Relaxed structures from a DFT study of atomic Rh adsorbed on Al/Rh-terminated RhAl(110) precovered with 11.9 Al per nm²

They can include metastable forms and reference structures, such as a clean host or a free molecule. Learned potentials proposed many of the starting structures, and made any amorphous part.

A slab (Al44Rh33), relaxed in rev-vdW-DF2 with the first 32 atoms held:
77
Lattice="10.3569 0 0 -3.4523 9.7646 0 0 0 22.5" pbc="T T F"
Rh 0.863 1.221 6
Al 3.452 1.221 6
Rh 6.042 1.221 6
Al 8.631 1.221 6
Al 0 3.662 6
Rh 2.589 3.662 6
Al 5.178 3.662 6
Rh 7.768 3.662 6
Rh -0.863 6.103 6
Al 1.726 6.103 6
Rh 4.315 6.103 6
Al 6.905 6.103 6
Al -1.726 8.544 6
Rh 0.863 8.544 6
Al 3.452 8.544 6
Rh 6.042 8.544 6
Al 0 0 8.114
Rh 2.589 0 8.114
Al 5.178 0 8.114
Rh 7.768 0 8.114
Rh -0.863 2.441 8.114
Al 1.726 2.441 8.114
Rh 4.315 2.441 8.114
Al 6.905 2.441 8.114
Al -1.726 4.882 8.114
Rh 0.863 4.882 8.114
Al 3.452 4.882 8.114
Rh 6.042 4.882 8.114
Rh -2.589 7.324 8.114
Al 0 7.324 8.114
Rh 2.589 7.324 8.114
Al 5.179 7.324 8.114
Rh 0.859 1.223 10.232
Al 3.448 1.219 10.229
Rh 6.041 1.22 10.208
Al 8.625 1.21 10.22
Al 0.008 3.671 10.221
Rh 2.589 3.662 10.21
Al 5.171 3.653 10.22
Rh 7.767 3.662 10.215
Rh -0.862 6.104 10.209
Al 1.73 6.104 10.23
Rh 4.319 6.1 10.232
Al 6.91 6.113 10.221
Al -1.726 8.548 10.23
Rh 0.863 8.544 10.221
Al 3.452 8.54 10.229
Rh 6.042 8.544 10.21
Rh -0.839 2.424 12.326
Rh 4.307 2.442 12.322
Rh 0.872 4.882 12.322
Rh 6.017 4.9 12.326
Rh -2.593 7.332 12.323
Rh 4.319 9.757 12.321
Al 5.185 0.009 12.386
Al 1.736 2.43 12.41
Al 6.902 2.437 12.359
Al -1.724 4.886 12.358
Al 3.442 4.893 12.41
Al -0.006 7.314 12.386
Rh 2.573 7.336 12.365
Al 5.165 7.33 12.409
Al -3.439 9.759 12.41
Rh -0.846 9.753 12.364
Al 8.715 1.232 14.429
Al 0.018 3.578 14.43
Al 5.16 3.745 14.429
Rh 7.767 3.662 14.417
Al 6.818 6.092 14.43
Al 3.44 1.151 14.491
Al 1.743 6.17 14.491
Al 3.393 8.509 14.491
Al -1.667 8.582 14.491
Al 6.104 1.308 14.992
Al 2.588 3.661 15.047
Al -0.924 6.017 14.981
Al 6.043 8.546 15.048

A slab (Al44Rh33), relaxed in rev-vdW-DF2 with the first 32 atoms held:
77
Lattice="10.3569 0 0 -3.4523 9.7646 0 0 0 22.5" pbc="T T F"
Rh 0.863 1.221 6
Al 3.452 1.221 6
Rh 6.042 1.221 6
Al 8.631 1.221 6
Al 0 3.662 6
Rh 2.589 3.662 6
Al 5.178 3.662 6
Rh 7.768 3.662 6
Rh -0.863 6.103 6
Al 1.726 6.103 6
Rh 4.315 6.103 6
Al 6.905 6.103 6
Al -1.726 8.544 6
Rh 0.863 8.544 6
Al 3.452 8.544 6
Rh 6.042 8.544 6
Al 0 0 8.114
Rh 2.589 0 8.114
Al 5.178 0 8.114
Rh 7.768 0 8.114
Rh -0.863 2.441 8.114
Al 1.726 2.441 8.114
Rh 4.315 2.441 8.114
Al 6.905 2.441 8.114
Al -1.726 4.882 8.114
Rh 0.863 4.882 8.114
Al 3.452 4.882 8.114
Rh 6.042 4.882 8.114
Rh -2.589 7.324 8.114
Al 0 7.324 8.114
Rh 2.589 7.324 8.114
Al 5.179 7.324 8.114
Rh 0.852 1.221 10.223
Al 3.453 1.228 10.216
Rh 6.046 1.217 10.225
Al 8.627 1.216 10.235
Al -0.002 3.658 10.221
Rh 2.582 3.667 10.205
Al 5.171 3.659 10.216
Rh 7.771 3.652 10.224
Rh -0.855 6.098 10.205
Al 1.728 6.106 10.221
Rh 4.311 6.113 10.224
Al 6.912 6.106 10.216
Al -1.727 8.536 10.217
Rh 0.874 8.544 10.224
Al 3.456 8.549 10.235
Rh 6.037 8.547 10.226
Rh 2.589 0.001 12.304
Rh 4.283 2.463 12.303
Rh 0.864 4.881 12.31
Rh 6.04 4.883 12.304
Rh -2.555 7.3 12.303
Al 5.167 0.022 12.407
Rh 7.768 0 12.354
Al 1.721 2.43 12.399
Al 6.879 2.444 12.407
Rh 9.492 2.44 12.367
Al 3.46 4.89 12.398
Al 8.623 4.874 12.399
Al 0.005 7.333 12.399
Rh 2.589 7.325 12.367
Al 5.203 7.321 12.407
Al -3.442 9.742 12.408
Al 3.418 1.1 14.446
Al 8.71 1.334 14.442
Al 5.281 3.735 14.446
Al 6.8 6.032 14.446
Al 3.372 8.432 14.442
Al -1.693 8.667 14.446
Al -0.006 3.657 14.459
Al 1.729 6.109 14.459
Al 2.658 3.613 14.944
Al -0.934 6.154 14.942
Al 5.984 1.263 15.084
Al 6.098 8.506 15.082
Rh 7.766 0.001 16.155
